HSE06 gives Ag5Hg2In5(SO4)12 [P2] a calculated electronic band gap E_g with SOC included of 3.14 eV, a volumetric mass density of 4.24 g/cm3 and an energy relative to the most stable decomposition products of 7 meV per atom. HSEsol gives La16In14SnRuO48 [P-1] a calculated electronic band gap E_g with SOC included of 2.03 eV, a volumetric mass density of 7.39 g/cm3 and an energy relative to the most stable decomposition products of 13 meV per atom. HSE06 gives NaLi5Ga7AlSb2Te12 [P1] a calculated electronic band gap E_g with SOC included of 1.71 eV. HSE06 predicts that AgMg6GaSe8 [Cm] has a calculated electronic band gap E_g with SOC included of 1.88 eV, a volumetric mass density of 3.78 g/cm3 and an energy relative to the most stable decomposition products of 28 meV per atom. HSE06 predicts that LiCu4Mg10In5Te20 [I-4] has a calculated electronic band gap E_g with SOC included of 1.72 eV. HSE06 predicts that Zr15V2W31O128 [R3] has a calculated electronic band gap E_g with SOC included of 2.39 eV. HSE06 predicts that Gd12Al12O35 [P1] has a calculated electronic band gap E_g with SOC included of 2.76 eV. HSE06 gives PbY8Sc7O16(O2)8 [Pm] a calculated electronic band gap E_g with SOC included of 1.96 eV. B3LYP predicts that PdHf18Sn5O48 [C2] has a calculated electronic band gap E_g with SOC included of 3.74 eV, a volumetric mass density of 8.69 g/cm3 and an energy relative to the most stable decomposition products of 45 meV per atom. r2SCANh gives Y4Ta11ReO36 [P1] a calculated electronic band gap E_g with SOC included of 1.50 eV, a volumetric mass density of 8.08 g/cm3 and an energy relative to the most stable decomposition products of 17 meV per atom. HSE06 predicts that Ba16CaPt7O24 [Amm2] has a calculated electronic band gap E_g with SOC included of 1.78 eV, a volumetric mass density of 7.80 g/cm3 and an energy relative to the most stable decomposition products of 11 meV per atom. HSE06 gives In15IrV15AsO64 [P1] a calculated electronic band gap E_g with SOC included of 1.68 eV. HSE06 predicts that Dy15Mg2I16Cl31 [P1] (remark: 4f levels left out) has a calculated electronic band gap E_g with SOC included of 2.61 eV. r2SCANh predicts that Mg24Ti5RuN24 [P1] has a calculated electronic band gap E_g with SOC included of 1.32 eV, a volumetric mass density of 3.29 g/cm3 and an energy relative to the most stable decomposition products of 60 meV per atom. HSE06 gives Cr22VReO72 [Pm] a calculated electronic band gap E_g with SOC included of 2.01 eV. HSE06 predicts that Li12HgCd5S12 [Cmm2] has a calculated electronic band gap E_g with SOC included of 2.78 eV. HSE06 gives Pb2Hf2Ge11O30 [P-31m] a calculated electronic band gap E_g with SOC included of 2.58 eV. r2SCAN+U gives Ba4Fe3Cr(SO4)8 [P-1] a calculated electronic band gap E_g with SOC included of 1.88 eV. HSE06 predicts that Cs2La2Ta3NbO14 [Cmm2] has a calculated electronic band gap E_g with SOC included of 3.46 eV, a volumetric mass density of 6.72 g/cm3 and an energy relative to the most stable decomposition products of 2 meV per atom. HSE06 gives Sr8PbZn15O24 [Pmm2] a calculated electronic band gap E_g with SOC included of 2.21 eV, a volumetric mass density of 6.16 g/cm3 and an energy relative to the most stable decomposition products of 93 meV per atom. HSE06 predicts that Mg9Hg8Br18 [P-3m1] has a calculated electronic band gap E_g with SOC included of 2.83 eV. HSEsol predicts that In8Ga24BiP31 [R3m] has a calculated electronic band gap E_g with SOC included of 1.62 eV, a volumetric mass density of 4.56 g/cm3 and an energy relative to the most stable decomposition products of 38 meV per atom. HSE06+D3 predicts that (NO2)8Ag(PF6)7F6 [Cmmm] has a calculated electronic band gap E_g with SOC included of 3.44 eV, a volumetric mass density of 2.64 g/cm3 and an energy relative to the most stable decomposition products of 20 meV per atom. r2SCANh predicts that Cu18In9Ga8IrO36 [P-3m1] has a calculated electronic band gap E_g with SOC included of 1.53 eV, a volumetric mass density of 6.60 g/cm3 and an energy relative to the most stable decomposition products of 60 meV per atom.